First-principles data

tetragonal ordered Mg0.2Hg0.8Te (I-4m2) by HSE06 (remark: k-mesh untested) → κph(300 K) along a from HSE06 Boltzmann transport calculations 1.13 W/(m·K), κ_lat along the b axis at 300 K from the phonon Boltzmann equation in HSE06 1.13 W/(m·K), component of the lattice thermal conductivity tensor along c at 300 K (DFT-HSE06, BTE) 0.88 W/(m·K), orientation-averaged phonon thermal conductivity at 300 K excluding phonon-isotope scattering (BTE with the HSE06 hybrid functional) 1.05 W/(m·K), phonon thermal conductivity in the direction of highest conductivity at 300 K from HSE06 Boltzmann transport calculations 1.13 W/(m·K)
monoclinic Ba2GeP2 (P21/c) by HSE06 → κph(300 K) along a from HSE06 Boltzmann transport calculations 1.71 W/(m·K), κ_lat along the b axis at 300 K from the phonon Boltzmann equation in HSE06 1.77 W/(m·K), component of the lattice thermal conductivity tensor along c at 300 K (DFT-HSE06, BTE) 1.89 W/(m·K), phonon MFP at 50% of cumulative κL at 300 K from the HSE06 Boltzmann transport equation 33.1 nm, orientation-averaged phonon thermal conductivity at 300 K excluding phonon-isotope scattering (BTE with the HSE06 hybrid functional) 1.81 W/(m·K), fraction of the scattering of heat-carrying phonons arising from four-phonon (4ph) processes in an HSE06 Boltzmann transport calculation at 300 K 6.2 %
tetragonal AlZn2CuTe4 (I-42m) by HSE06 → κph(300 K) along a from HSE06 Boltzmann transport calculations 9.98 W/(m·K), κ_lat along the b axis at 300 K from the phonon Boltzmann equation in HSE06 9.98 W/(m·K), component of the lattice thermal conductivity tensor along c at 300 K (DFT-HSE06, BTE) 9.94 W/(m·K), phonon MFP at 50% of cumulative κL at 300 K from the HSE06 Boltzmann transport equation 194.1 nm, orientation-averaged phonon thermal conductivity at 300 K excluding phonon-isotope scattering (BTE with the HSE06 hybrid functional) 10.19 W/(m·K), fraction of the scattering of heat-carrying phonons arising from four-phonon (4ph) processes in an HSE06 Boltzmann transport calculation at 300 K 15.2 %
orthorhombic barium yttrium oxide (Pnma) by HSE06 → κph(300 K) along a from HSE06 Boltzmann transport calculations 3.68 W/(m·K), κ_lat along the b axis at 300 K from the phonon Boltzmann equation in HSE06 8.13 W/(m·K), component of the lattice thermal conductivity tensor along c at 300 K (DFT-HSE06, BTE) 3.10 W/(m·K), phonon MFP at 50% of cumulative κL at 300 K from the HSE06 Boltzmann transport equation 27.2 nm, orientation-averaged phonon thermal conductivity at 300 K excluding phonon-isotope scattering (BTE with the HSE06 hybrid functional) 4.99 W/(m·K), fraction of the scattering of heat-carrying phonons arising from four-phonon (4ph) processes in an HSE06 Boltzmann transport calculation at 300 K 5.4 %; vs observed: thermal conductivity = 3.1 W/(m K) (orthorhombic, 298 K)
CaFe2O4-type magnesium aluminum oxide by HSE06 → κph(300 K) along a from HSE06 Boltzmann transport calculations 5.71 W/(m·K), κ_lat along the b axis at 300 K from the phonon Boltzmann equation in HSE06 15.50 W/(m·K), component of the lattice thermal conductivity tensor along c at 300 K (DFT-HSE06, BTE) 5.95 W/(m·K), phonon MFP at 50% of cumulative κL at 300 K from the HSE06 Boltzmann transport equation 10.0 nm, orientation-averaged phonon thermal conductivity at 300 K excluding phonon-isotope scattering (BTE with the HSE06 hybrid functional) 9.14 W/(m·K), fraction of the scattering of heat-carrying phonons arising from four-phonon (4ph) processes in an HSE06 Boltzmann transport calculation at 300 K 11.2 %; vs observed: MgAl2O4 (Fd-3m): thermal conductivity = 15 W/(m K) (ceramic); MgAl2O4 (spinel, Fd-3m): thermal conductivity = 0.15 W/(cm K) (single crystal, 298 K)
trigonal MgBaO2 (P3121) by HSE06 → κph(300 K) along a from HSE06 Boltzmann transport calculations 3.91 W/(m·K), κ_lat along the b axis at 300 K from the phonon Boltzmann equation in HSE06 3.91 W/(m·K), component of the lattice thermal conductivity tensor along c at 300 K (DFT-HSE06, BTE) 4.03 W/(m·K), phonon MFP at 50% of cumulative κL at 300 K from the HSE06 Boltzmann transport equation 65.4 nm, orientation-averaged phonon thermal conductivity at 300 K excluding phonon-isotope scattering (BTE with the HSE06 hybrid functional) 3.97 W/(m·K), fraction of the scattering of heat-carrying phonons arising from four-phonon (4ph) processes in an HSE06 Boltzmann transport calculation at 300 K 7.1 %
monoclinic Ga2Si2O7 (P21/c) by HSE06 → κph(300 K) along a from HSE06 Boltzmann transport calculations 10.33 W/(m·K), κ_lat along the b axis at 300 K from the phonon Boltzmann equation in HSE06 10.67 W/(m·K), component of the lattice thermal conductivity tensor along c at 300 K (DFT-HSE06, BTE) 8.88 W/(m·K), phonon MFP at 50% of cumulative κL at 300 K from the HSE06 Boltzmann transport equation 80.4 nm, orientation-averaged phonon thermal conductivity at 300 K excluding phonon-isotope scattering (BTE with the HSE06 hybrid functional) 10.15 W/(m·K), fraction of the scattering of heat-carrying phonons arising from four-phonon (4ph) processes in an HSE06 Boltzmann transport calculation at 300 K 5.8 %
orthorhombic Sm2BaO4 (Pnma) by HSE06 → κph(300 K) along a from HSE06 Boltzmann transport calculations 2.57 W/(m·K), κ_lat along the b axis at 300 K from the phonon Boltzmann equation in HSE06 5.75 W/(m·K), component of the lattice thermal conductivity tensor along c at 300 K (DFT-HSE06, BTE) 2.28 W/(m·K), phonon MFP at 50% of cumulative κL at 300 K from the HSE06 Boltzmann transport equation 20.7 nm, orientation-averaged phonon thermal conductivity at 300 K excluding phonon-isotope scattering (BTE with the HSE06 hybrid functional) 3.56 W/(m·K), fraction of the scattering of heat-carrying phonons arising from four-phonon (4ph) processes in an HSE06 Boltzmann transport calculation at 300 K 9.0 %
MgCdTe2 (P-4m2) by HSE06 → κph(300 K) along a from HSE06 Boltzmann transport calculations 6.68 W/(m·K), κ_lat along the b axis at 300 K from the phonon Boltzmann equation in HSE06 6.68 W/(m·K), component of the lattice thermal conductivity tensor along c at 300 K (DFT-HSE06, BTE) 5.69 W/(m·K), phonon MFP at 50% of cumulative κL at 300 K from the HSE06 Boltzmann transport equation 110.5 nm, orientation-averaged phonon thermal conductivity at 300 K excluding phonon-isotope scattering (BTE with the HSE06 hybrid functional) 6.52 W/(m·K), fraction of the scattering of heat-carrying phonons arising from four-phonon (4ph) processes in an HSE06 Boltzmann transport calculation at 300 K 20.5 %
rhombohedral ordered Hg0.5Zn0.5O (R-3m) by HSE06 → κph(300 K) along a from HSE06 Boltzmann transport calculations 5.06 W/(m·K), κ_lat along the b axis at 300 K from the phonon Boltzmann equation in HSE06 5.06 W/(m·K), component of the lattice thermal conductivity tensor along c at 300 K (DFT-HSE06, BTE) 10.73 W/(m·K), phonon MFP at 50% of cumulative κL at 300 K from the HSE06 Boltzmann transport equation 23.2 nm, orientation-averaged phonon thermal conductivity at 300 K excluding phonon-isotope scattering (BTE with the HSE06 hybrid functional) 7.01 W/(m·K), fraction of the scattering of heat-carrying phonons arising from four-phonon (4ph) processes in an HSE06 Boltzmann transport calculation at 300 K 9.3 %
monoclinic ordered Ga0.75Al0.25N (Pm) by HSE06 → κph(300 K) along a from HSE06 Boltzmann transport calculations 128.75 W/(m·K), κ_lat along the b axis at 300 K from the phonon Boltzmann equation in HSE06 167.75 W/(m·K), component of the lattice thermal conductivity tensor along c at 300 K (DFT-HSE06, BTE) 134.38 W/(m·K), phonon MFP at 50% of cumulative κL at 300 K from the HSE06 Boltzmann transport equation 615.7 nm, orientation-averaged phonon thermal conductivity at 300 K excluding phonon-isotope scattering (BTE with the HSE06 hybrid functional) 154.74 W/(m·K), fraction of the scattering of heat-carrying phonons arising from four-phonon (4ph) processes in an HSE06 Boltzmann transport calculation at 300 K 2.7 %
trigonal magnesium orthosilicate (P-3m1) by HSE06 → κph(300 K) along a from HSE06 Boltzmann transport calculations 5.09 W/(m·K), κ_lat along the b axis at 300 K from the phonon Boltzmann equation in HSE06 5.09 W/(m·K), component of the lattice thermal conductivity tensor along c at 300 K (DFT-HSE06, BTE) 12.83 W/(m·K), phonon MFP at 50% of cumulative κL at 300 K from the HSE06 Boltzmann transport equation 15.3 nm, orientation-averaged phonon thermal conductivity at 300 K excluding phonon-isotope scattering (BTE with the HSE06 hybrid functional) 7.83 W/(m·K), fraction of the scattering of heat-carrying phonons arising from four-phonon (4ph) processes in an HSE06 Boltzmann transport calculation at 300 K 7.6 %; vs observed: Mg2SiO4 (forsterite, Pnma): thermal conductivity = 3.46 W/(m K) (ceramic), thermal conductivity = 3.3 W/(m K) (ceramic)
monoclinic NaK2BP2 (C2/m) by HSE06 → κph(300 K) along a from HSE06 Boltzmann transport calculations 0.69 W/(m·K), κ_lat along the b axis at 300 K from the phonon Boltzmann equation in HSE06 0.98 W/(m·K), component of the lattice thermal conductivity tensor along c at 300 K (DFT-HSE06, BTE) 0.91 W/(m·K), phonon MFP at 50% of cumulative κL at 300 K from the HSE06 Boltzmann transport equation 5.8 nm, orientation-averaged phonon thermal conductivity at 300 K excluding phonon-isotope scattering (BTE with the HSE06 hybrid functional) 0.87 W/(m·K), fraction of the scattering of heat-carrying phonons arising from four-phonon (4ph) processes in an HSE06 Boltzmann transport calculation at 300 K 21.3 %
scheelite calcium tungsten oxide by HSE06 → κph(300 K) along a from HSE06 Boltzmann transport calculations 2.41 W/(m·K), κ_lat along the b axis at 300 K from the phonon Boltzmann equation in HSE06 2.41 W/(m·K), component of the lattice thermal conductivity tensor along c at 300 K (DFT-HSE06, BTE) 2.30 W/(m·K), phonon MFP at 50% of cumulative κL at 300 K from the HSE06 Boltzmann transport equation 7.6 nm, orientation-averaged phonon thermal conductivity at 300 K excluding phonon-isotope scattering (BTE with the HSE06 hybrid functional) 2.38 W/(m·K), fraction of the scattering of heat-carrying phonons arising from four-phonon (4ph) processes in an HSE06 Boltzmann transport calculation at 300 K 5.9 %; vs observed: thermal conductivity = 4.6 W/(m K) (single crystal)
PbGd2Se4 (P2/m) by HSE06 (remark: without scattering by spins) → κph(300 K) along a from HSE06 Boltzmann transport calculations 1.06 W/(m·K), κ_lat along the b axis at 300 K from the phonon Boltzmann equation in HSE06 1.36 W/(m·K), component of the lattice thermal conductivity tensor along c at 300 K (DFT-HSE06, BTE) 0.91 W/(m·K), orientation-averaged phonon thermal conductivity at 300 K excluding phonon-isotope scattering (BTE with the HSE06 hybrid functional) 1.09 W/(m·K), phonon thermal conductivity in the direction of highest conductivity at 300 K from HSE06 Boltzmann transport calculations 1.36 W/(m·K)
calcium-ferrite-type Co2CaO4 by HSE06 → κph(300 K) along a from HSE06 Boltzmann transport calculations 18.30 W/(m·K), κ_lat along the b axis at 300 K from the phonon Boltzmann equation in HSE06 52.12 W/(m·K), component of the lattice thermal conductivity tensor along c at 300 K (DFT-HSE06, BTE) 19.24 W/(m·K), phonon MFP at 50% of cumulative κL at 300 K from the HSE06 Boltzmann transport equation 59.1 nm, orientation-averaged phonon thermal conductivity at 300 K excluding phonon-isotope scattering (BTE with the HSE06 hybrid functional) 30.28 W/(m·K), fraction of the scattering of heat-carrying phonons arising from four-phonon (4ph) processes in an HSE06 Boltzmann transport calculation at 300 K 2.0 %
trigonal C2S (P-3m1) by HSE06 → κph(300 K) along a from HSE06 Boltzmann transport calculations 2.79 W/(m·K), κ_lat along the b axis at 300 K from the phonon Boltzmann equation in HSE06 2.79 W/(m·K), component of the lattice thermal conductivity tensor along c at 300 K (DFT-HSE06, BTE) 6.17 W/(m·K), phonon MFP at 50% of cumulative κL at 300 K from the HSE06 Boltzmann transport equation 8.0 nm, orientation-averaged phonon thermal conductivity at 300 K excluding phonon-isotope scattering (BTE with the HSE06 hybrid functional) 3.98 W/(m·K), fraction of the scattering of heat-carrying phonons arising from four-phonon (4ph) processes in an HSE06 Boltzmann transport calculation at 300 K 14.7 %
monoclinic ZnMg2Te3 (Cc) by HSE06 → κph(300 K) along a from HSE06 Boltzmann transport calculations 11.01 W/(m·K), κ_lat along the b axis at 300 K from the phonon Boltzmann equation in HSE06 10.09 W/(m·K), component of the lattice thermal conductivity tensor along c at 300 K (DFT-HSE06, BTE) 11.11 W/(m·K), phonon MFP at 50% of cumulative κL at 300 K from the HSE06 Boltzmann transport equation 265.6 nm, orientation-averaged phonon thermal conductivity at 300 K excluding phonon-isotope scattering (BTE with the HSE06 hybrid functional) 10.93 W/(m·K), fraction of the scattering of heat-carrying phonons arising from four-phonon (4ph) processes in an HSE06 Boltzmann transport calculation at 300 K 16.9 %
ZrSi2O6 (C2/c) by HSE06 → κph(300 K) along a from HSE06 Boltzmann transport calculations 8.78 W/(m·K), κ_lat along the b axis at 300 K from the phonon Boltzmann equation in HSE06 8.95 W/(m·K), component of the lattice thermal conductivity tensor along c at 300 K (DFT-HSE06, BTE) 12.91 W/(m·K), phonon MFP at 50% of cumulative κL at 300 K from the HSE06 Boltzmann transport equation 47.8 nm, orientation-averaged phonon thermal conductivity at 300 K excluding phonon-isotope scattering (BTE with the HSE06 hybrid functional) 10.08 W/(m·K), fraction of the scattering of heat-carrying phonons arising from four-phonon (4ph) processes in an HSE06 Boltzmann transport calculation at 300 K 11.8 %
tetragonal AlIn2P3 (I-4m2) by HSE06 → κph(300 K) along a from HSE06 Boltzmann transport calculations 40.27 W/(m·K), κ_lat along the b axis at 300 K from the phonon Boltzmann equation in HSE06 40.27 W/(m·K), component of the lattice thermal conductivity tensor along c at 300 K (DFT-HSE06, BTE) 28.08 W/(m·K), phonon MFP at 50% of cumulative κL at 300 K from the HSE06 Boltzmann transport equation 593.5 nm, orientation-averaged phonon thermal conductivity at 300 K excluding phonon-isotope scattering (BTE with the HSE06 hybrid functional) 36.31 W/(m·K), fraction of the scattering of heat-carrying phonons arising from four-phonon (4ph) processes in an HSE06 Boltzmann transport calculation at 300 K 11.0 %
tetragonal In3AgAs2Te2 (P-4m2) by HSE06 (remark: k-mesh untested) → κph(300 K) along a from HSE06 Boltzmann transport calculations 3.53 W/(m·K), κ_lat along the b axis at 300 K from the phonon Boltzmann equation in HSE06 3.53 W/(m·K), component of the lattice thermal conductivity tensor along c at 300 K (DFT-HSE06, BTE) 1.83 W/(m·K), orientation-averaged phonon thermal conductivity at 300 K excluding phonon-isotope scattering (BTE with the HSE06 hybrid functional) 2.97 W/(m·K), phonon thermal conductivity in the direction of highest conductivity at 300 K from HSE06 Boltzmann transport calculations 3.53 W/(m·K)
trigonal Hf2CN4 (P-3m1) by HSE06 → κph(300 K) along a from HSE06 Boltzmann transport calculations 3.44 W/(m·K), κ_lat along the b axis at 300 K from the phonon Boltzmann equation in HSE06 3.44 W/(m·K), component of the lattice thermal conductivity tensor along c at 300 K (DFT-HSE06, BTE) 3.25 W/(m·K), phonon MFP at 50% of cumulative κL at 300 K from the HSE06 Boltzmann transport equation 9.4 nm, orientation-averaged phonon thermal conductivity at 300 K excluding phonon-isotope scattering (BTE with the HSE06 hybrid functional) 3.38 W/(m·K), fraction of the scattering of heat-carrying phonons arising from four-phonon (4ph) processes in an HSE06 Boltzmann transport calculation at 300 K 22.0 %
monoclinic SiPN3 (P21) by HSE06 → κph(300 K) along a from HSE06 Boltzmann transport calculations 107.74 W/(m·K), κ_lat along the b axis at 300 K from the phonon Boltzmann equation in HSE06 119.11 W/(m·K), component of the lattice thermal conductivity tensor along c at 300 K (DFT-HSE06, BTE) 112.21 W/(m·K), phonon MFP at 50% of cumulative κL at 300 K from the HSE06 Boltzmann transport equation 292.8 nm, orientation-averaged phonon thermal conductivity at 300 K excluding phonon-isotope scattering (BTE with the HSE06 hybrid functional) 112.96 W/(m·K), fraction of the scattering of heat-carrying phonons arising from four-phonon (4ph) processes in an HSE06 Boltzmann transport calculation at 300 K 4.4 %
Y3AgN (Imma) by HSE06 (remark: without scattering by electrons; metallic, and in good metals electrons carry most of the heat; the lattice part leaves out scattering by electrons, so may be too high) → κph(300 K) along a from HSE06 Boltzmann transport calculations 3.59 W/(m·K), κ_lat along the b axis at 300 K from the phonon Boltzmann equation in HSE06 3.55 W/(m·K), component of the lattice thermal conductivity tensor along c at 300 K (DFT-HSE06, BTE) 4.13 W/(m·K), orientation-averaged phonon thermal conductivity at 300 K excluding phonon-isotope scattering (BTE with the HSE06 hybrid functional) 3.76 W/(m·K), phonon thermal conductivity in the direction of highest conductivity at 300 K from HSE06 Boltzmann transport calculations 4.13 W/(m·K)
Ho2MgGeO6 (P21/c) by HSE06 → κph(300 K) along a from HSE06 Boltzmann transport calculations 6.96 W/(m·K), κ_lat along the b axis at 300 K from the phonon Boltzmann equation in HSE06 6.69 W/(m·K), component of the lattice thermal conductivity tensor along c at 300 K (DFT-HSE06, BTE) 6.69 W/(m·K), phonon MFP at 50% of cumulative κL at 300 K from the HSE06 Boltzmann transport equation 85.5 nm, orientation-averaged phonon thermal conductivity at 300 K excluding phonon-isotope scattering (BTE with the HSE06 hybrid functional) 6.80 W/(m·K), fraction of the scattering of heat-carrying phonons arising from four-phonon (4ph) processes in an HSE06 Boltzmann transport calculation at 300 K 7.4 %
orthorhombic Gd2NaSe3 (Immm) by HSE06 (remark: without scattering by electrons or spins, k-mesh untested; metallic, and in good metals electrons carry most of the heat; the lattice part leaves out scattering by electrons, so may be too high) → κph(300 K) along a from HSE06 Boltzmann transport calculations 6.45 W/(m·K), κ_lat along the b axis at 300 K from the phonon Boltzmann equation in HSE06 8.52 W/(m·K), component of the lattice thermal conductivity tensor along c at 300 K (DFT-HSE06, BTE) 4.65 W/(m·K), orientation-averaged phonon thermal conductivity at 300 K excluding phonon-isotope scattering (BTE with the HSE06 hybrid functional) 6.63 W/(m·K), phonon thermal conductivity in the direction of highest conductivity at 300 K from HSE06 Boltzmann transport calculations 8.52 W/(m·K)
orthorhombic cadmium orthogermanate (Imma) by HSE06 → κph(300 K) along a from HSE06 Boltzmann transport calculations 5.30 W/(m·K), κ_lat along the b axis at 300 K from the phonon Boltzmann equation in HSE06 5.87 W/(m·K), component of the lattice thermal conductivity tensor along c at 300 K (DFT-HSE06, BTE) 6.51 W/(m·K), phonon MFP at 50% of cumulative κL at 300 K from the HSE06 Boltzmann transport equation 54.4 nm, orientation-averaged phonon thermal conductivity at 300 K excluding phonon-isotope scattering (BTE with the HSE06 hybrid functional) 5.95 W/(m·K), fraction of the scattering of heat-carrying phonons arising from four-phonon (4ph) processes in an HSE06 Boltzmann transport calculation at 300 K 6.0 %
tetragonal Cd2HgMgSe4 (I-42m) by HSE06 → κph(300 K) along a from HSE06 Boltzmann transport calculations 2.52 W/(m·K), κ_lat along the b axis at 300 K from the phonon Boltzmann equation in HSE06 2.52 W/(m·K), component of the lattice thermal conductivity tensor along c at 300 K (DFT-HSE06, BTE) 2.40 W/(m·K), phonon MFP at 50% of cumulative κL at 300 K from the HSE06 Boltzmann transport equation 136.4 nm, orientation-averaged phonon thermal conductivity at 300 K excluding phonon-isotope scattering (BTE with the HSE06 hybrid functional) 2.50 W/(m·K), fraction of the scattering of heat-carrying phonons arising from four-phonon (4ph) processes in an HSE06 Boltzmann transport calculation at 300 K 25.1 %
orthorhombic indium titanate (Pnma) by HSE06 → κph(300 K) along a from HSE06 Boltzmann transport calculations 5.04 W/(m·K), κ_lat along the b axis at 300 K from the phonon Boltzmann equation in HSE06 5.70 W/(m·K), component of the lattice thermal conductivity tensor along c at 300 K (DFT-HSE06, BTE) 4.12 W/(m·K), phonon MFP at 50% of cumulative κL at 300 K from the HSE06 Boltzmann transport equation 46.1 nm, orientation-averaged phonon thermal conductivity at 300 K excluding phonon-isotope scattering (BTE with the HSE06 hybrid functional) 4.97 W/(m·K), fraction of the scattering of heat-carrying phonons arising from four-phonon (4ph) processes in an HSE06 Boltzmann transport calculation at 300 K 6.0 %
Ti2SnO6 (P-31m) by HSE06 → κph(300 K) along a from HSE06 Boltzmann transport calculations 7.89 W/(m·K), κ_lat along the b axis at 300 K from the phonon Boltzmann equation in HSE06 7.89 W/(m·K), component of the lattice thermal conductivity tensor along c at 300 K (DFT-HSE06, BTE) 7.56 W/(m·K), phonon MFP at 50% of cumulative κL at 300 K from the HSE06 Boltzmann transport equation 83.6 nm, orientation-averaged phonon thermal conductivity at 300 K excluding phonon-isotope scattering (BTE with the HSE06 hybrid functional) 7.83 W/(m·K), fraction of the scattering of heat-carrying phonons arising from four-phonon (4ph) processes in an HSE06 Boltzmann transport calculation at 300 K 12.9 %
orthorhombic calcium titanium oxide by HSE06 → κph(300 K) along a from HSE06 Boltzmann transport calculations 3.21 W/(m·K), κ_lat along the b axis at 300 K from the phonon Boltzmann equation in HSE06 2.89 W/(m·K), component of the lattice thermal conductivity tensor along c at 300 K (DFT-HSE06, BTE) 2.94 W/(m·K), phonon MFP at 50% of cumulative κL at 300 K from the HSE06 Boltzmann transport equation 1.2 nm, orientation-averaged phonon thermal conductivity at 300 K excluding phonon-isotope scattering (BTE with the HSE06 hybrid functional) 3.03 W/(m·K), fraction of the scattering of heat-carrying phonons arising from four-phonon (4ph) processes in an HSE06 Boltzmann transport calculation at 300 K 21.0 %; vs observed: thermal conductivity = 0.0439 W/(cm K) (335.2 K), thermal conductivity = 0.0473 W/(cm K) (317.8 K)
HgSn(BO3)2 (R-3) by HSE06 → κph(300 K) along a from HSE06 Boltzmann transport calculations 6.89 W/(m·K), κ_lat along the b axis at 300 K from the phonon Boltzmann equation in HSE06 6.89 W/(m·K), component of the lattice thermal conductivity tensor along c at 300 K (DFT-HSE06, BTE) 3.90 W/(m·K), phonon MFP at 50% of cumulative κL at 300 K from the HSE06 Boltzmann transport equation 18.7 nm, orientation-averaged phonon thermal conductivity at 300 K excluding phonon-isotope scattering (BTE with the HSE06 hybrid functional) 5.99 W/(m·K), fraction of the scattering of heat-carrying phonons arising from four-phonon (4ph) processes in an HSE06 Boltzmann transport calculation at 300 K 9.7 %